{"compound": "monoclinic HfO2(-111) hydroxylated to 2.3 bridged and 2.3 terminal OH groups/nm²", "system": "surface Hf atom (bonded to 6 O, and to O of the adsorbate; 1.6 Å below the adsorbate-free surface's top heavy atom; one of 3 alike) beside intact adsorbed Mo(CO)6, θ = 0.76 nm⁻²", "method": "HSE06 ΔSCF on r2SCAN+rVV10 geometries", "remark": "its lab check passed, but had no case like this; its calibration, in a metal, may not carry over; a bond of the surface opens; less sure for a transition metal in a compound", "Hf 4f7/2 core ionization energy (relative to the vacuum level of the surface with no adsorbate, calibrated using one experimental peak) [eV]": 21.41}
{"compound": "α-cristobalite SiO2(101) with 4.9 single silanols per nm²", "system": "Hf atom (in C12H30HfN3; bonded to 3 N, and to 2 O of the surface) of the adsorbed product of the step O-H* + Hf(NEt2)4 → O-Hf(NEt2)3* + HNEt2, coverage 0.61 per nm²", "method": "r2SCAN ΔSCF on r2SCAN+rVV10 geometries", "remark": "its lab check passed, but had no case like this; its calibration, in a metal, may not carry over; the product may have lower forms; less sure for a transition metal in a compound", "Hf 4f7/2 core ionization energy (relative to the vacuum level of the surface with no adsorbate, calibrated using one experimental peak) [eV]": 20.87}